Calculated properties

Task: estimate the transition-state theory on optB88-vdW//r2SCAN+rVV10 (no better than guessing on published processes) result for the initial uptake of tricarbonyl(trimethylenemethane)ruthenium after the inhibitor 3-hexyne (100 Pa; a layer with a one-molecule gap in each cell wherever it stays) on bare Ru(0001) versus β-Si3N4(0001) with 6.0 OH and 6.0 NH per nm² (precursor at 10 Pa) (remark: r2SCAN+rVV10 missed its lab check on sticking probabilities; first steps on ideal surfaces, not a film's selectivity; the limits are for a further step that takes 1 s or no time; the slab has a lower form; this approach missed its lab check on selectivity; uptake on Ru(0001) is rough; uptake on hydroxylated Si3N4 may be too low).
Answer: lower-bound log₁₀ uptake-rate ratio, Ru(0001)/hydroxylated Si3N4, at 250 °C -2.0, lower-bound log₁₀ uptake-rate ratio, Ru(0001)/hydroxylated Si3N4, at 350 °C -1.7, upper limit of the base-10 logarithm of the rate of uptake on Ru(0001) relative to that on hydroxylated Si3N4 at 250 °C -0.7 and upper limit of the base-10 logarithm of the rate of uptake on Ru(0001) relative to that on hydroxylated Si3N4 at 350 °C 0.4